WOF4 + Si2H6 → W(SiH3O)(SiH3)F4 (addition, gas phase) was studied in ωB97X-D3(BJ), where its Hirshfeld charge on the W in the first reactant equals 1.01 e, its Si-Si distance (reacting bond in the second reactant) equals 2.33 Å, its Si-Si Mayer bond order (reacting bond in the second reactant) equals 0.95 and its Hirshfeld charge on the Si at the reaction site in the second reactant equals 0.2 e.

Within r2SCAN+rVV10, Cd substituting for As (Cd_As) in α-diarsenic tritelluride (Wyckoff letter i, multiplicity 4, bonded to 6 Te, mean bond length 2.87 Å) is found to have a distance from the Cd atom to its nearest neighbour, Te (charge -1) of 2.88 Å and a displacement of the Cd atom from the lattice site (charge -1) of 0.19 Å.

Within LAK on r2SCAN geometries, an In atom (bonded to 6 O; 3.83 Å from the defect) at an O vacancy with one H 2.3 Å away (charge -1; as H on metal; the missing O was bonded to 1 In and 3 Zn; the metals nearest to the vacant site are In at 1.5 Å, Zn at 1.7 Å, Zn at 1.9 Å, Zn at 2.4 Å and Zn at 3.4 Å) in a-InZnO (In:Zn = 1:1) (remark: such values missed their lab check, which had only other elements; a learned potential made the glass; it may ionize in a larger cell; metals trap two of the electrons, and in HSE06 such forms are almost never as stable as charge +1) is found to have a quadrupole coupling C_Q of ¹¹⁵In of 190 MHz.

interstitial O in the Al2O3/Ge(001) interface region (0.6 Å into the Ge from interface 2, the lower (001) face of Ge against Al2O3, bonded to 2 Ge at charge 0, bonded to 1 Al + 2 Ge at charge -2) was studied in HSE (remark: one site in one model; one charge is only metastable; not converged with the cell's size; this method missed its lab check), where its transition level above valence band of Ge (0/-2) equals 0.74 eV, its transition level below conduction band of Ge (0/-2) equals -0.07 eV, its transition level above valence band of amorphous Al2O3 (0/-2) equals 2.99 eV and its transition level below conduction band of amorphous Al2O3 (0/-2) equals 2.45 eV.